r2SCAN run on Ru-substituting W at the [001] symmetric tilt Σ5 (210) grain boundary in CsCl-type RuAl, replacing the most tightly squeezed ruthenium atom, one solute atom for every 1.19 nm² (remark: not checked against measurements) finished: ΔE_seg from a substitutional site in bulk RuAl (negative = attractive) = 0.16 eV
RPBE run on Mn substituting for Al at the coincidence interface of RuAl(110) with Ti(0001), one solute atom per 1.26 nm², matched at 10:18 surface cells, rotated by 5.3°, Ti strained by -2.2% and -4.2% (remark: not checked against measurements; an idealized interface, with no sites tried inside the Ti; a lower structure may exist; a lower, rearranged form isn't counted) finished: minimum segregation energy over all sites, relative to a substitutional site in bulk RuAl (negative if bound) = -0.01 eV
r2SCAN run on Ni substituting for Ru at the RuAl(110)/N-terminated TiN(111) coincidence interface, solute coverage 1 atom per 1.64 nm², 13:21 coincidence cell, 11.3° rotation, TiN strained 1.7% and -1.2% (remark: not checked against measurements; an idealized interface, with no sites tried inside the TiN) finished: minimum segregation energy over all sites, relative to a substitutional site in bulk RuAl (negative if bound) = -0.40 eV